isotropic Eliashberg theory in r²SCAN predicts that LuW2C3 in P63/mmc has a superconducting T$_{c}$ within the isotropic approximation to Eliashberg theory of 5.6 K.
r²SCAN predicts that Mg1 Mn1 Pt1 in P4/nmm has an E$_{form}$ of -0.58 eV per atom.
r²SCAN predicts that the (201) face of pyrite-type NiS$_{2}$ in Pa-3 has an E$_{surf}$ of 0.76 J/m^2.
r²SCAN gives Bi2 O7 Y2 in P2$_{1}$ a mass density of 7.34 g cm⁻³, an energy above the convex hull of competing phases of 76 meV/atom and an atomization energy per atom of 5.29 eV per atom.
r²SCAN gives PtGe2O6 in P42/mnm a direction-averaged CLTE at 300 K (full QHA with r2SCAN) of 4.5 ×10⁻⁶ K⁻¹ and a degree of cancellation of the positive thermal expansivity contribution by negative-γ phonon modes at T = 300 K (r2SCAN meta-GGA) of 2 %.
r²SCAN+rVV10 gives Ge5 S1 Se1 Te3 in R3m a magnetic moment per atom of 0.00 μB per atom.
r²SCAN predicts that Lu1 Nb1 O8 Zr2 in C2 has a mass density of 6.90 g cm⁻³, an energy above the convex hull of competing phases of 28 meV/atom and an atomization energy per atom of 7.29 eV per atom.
r²SCAN predicts that CaZr3N4 in Pm-3m has a difference in %R between polarizations (λ = 555 nm) of 0 points.
r²SCAN gives BeTe in F-43m (temperature: 300) a lattice thermal conductivity along [001] at 300 K obtained by solving the BTE with r2SCAN force constants of 77.35 W/m·K.
r²SCAN gives Al4Ge3O12 in C2/m a V/N of 9.7 Å^3/atom.
HSE gives In1 S1 in Immm a hole Fermi surface complexity factor (HSE06) of 4.6, a smallest eigenvalue of the HSE06 hole effective mass tensor of 0.85 m0, a largest principal hole effective mass (HSE06) of 4.07 m0, a minimum vertical separation between the two highest valence bands near the VBM (HSE06) of 0.70 eV, an assured p-type complexity factor at the HSE06 level of 4.4 and an assured hole DOS mass m$_{dh}$ calculated with the HSE06 hybrid functional of 3.38 m0.
r²SCAN gives CdSiSe2S in C2221 a magnetic moment per atom of 0.00 μB per atom.
r²SCAN predicts that Cr1 N1 O5 Ti2 V1 in P1 has a mass density of 4.80 g cm⁻³, an energy above the convex hull of competing phases of 57 meV/atom and an atomization energy per atom of 6.28 eV per atom.
HSE predicts that NiAs-type MgTe has a frequency of the highest optical mode at Γ calculated with the HSE06 hybrid functional, neglecting LO–TO splitting of 309 cm^-1, a HSE06 integrated intensity of the strongest infrared band of 646 km/mol per formula unit, a HSE06 total integrated infrared absorption intensity per unit volume of 18.77 km/mol per Å³, a HSE06 intensity of the strongest IR band as a share of the total IR intensity of 66 % and a frequency ω of the mode with the highest IR intensity at the HSE06 level of 179 cm^-1.
r²SCAN gives the (101) surface of Fe3Ni in P4/mmm a work function Φ of 4.16 eV.
the bands' velocities (r²SCAN, with PBEsol's spin-orbit correction) predicts that Au3 Ba1 Sr1 in Cmcm has a r²SCAN intraband plasma frequency with spin-orbit coupling correction, if any of 3.38 eV.
r²SCAN gives the (01-15) face of Ca1 La2 S2 Si2 in R-3m a work function Φ of 3.38 eV.
r²SCAN predicts that the (100) face of Cu1 Li1 Te1 in I-4c2 has an E$_{surf}$ of 0.41 J/m^2.
r²SCAN predicts that F3 N1 Y2 in P-4m2 has an optical dielectric constant calculated with r2SCAN of 3.72.
r²SCAN+rVV10 predicts that Ca2 F1 O6 Ta2 in Fd-3m has a plasma frequency along the a axis of 0.58 eV, an intraband plasma frequency for b-axis polarisation of 0.58 eV, an intraband plasma frequency for c-axis polarisation of 0.58 eV and a ħω_p (largest principal component) of 0.58 eV.
GGA-PBEsol gives YSc2Ti3B12 in P6/mmm a ρ(300 K) of 7.6 μΩ-cm.
r²SCAN gives Ba2 Mg1 Te3 in Pnma a mass density of 4.97 g cm⁻³, an energy above the convex hull of competing phases of 6 meV/atom and an atomization energy per atom of 3.86 eV per atom.
r²SCAN+DMFT at 600 K with no U on the anions, paramagnetic, from the conductivity under 0.5 eV predicts that Ca1 N2 Ta1 in R-3m (double counting: following, bands: r2scan, kelvin: 600, wavelength: 633) has a DMFT plasma frequency from the optical conductivity below 0.5 eV of 5.06 eV.
r²SCAN gives Ba3 Nb5 O26 Si4 Ta1 in Cm an incompressibility of 95 GPa.